{"formula": "Cu in place of one Mo atom in the top plane of the Mo(110) surface", "xc": "RPBE on rescaled rev-vdW-DF2 geometries", "remark": "the same calculation in rev-vdW-DF2 missed its lab check on pure metals", "E_f(Cu_Mo) with respect to solid Cu and Mo [eV]": 0.12, "E_seg (vs. equivalent site 4.4 Å deep, negative when this site is preferred) [eV]": -0.93}